Crystal  Symmetry  Theory  Volume [Å³ per atom]
PtCu3Al8  Pm-3m  r²SCAN  16.1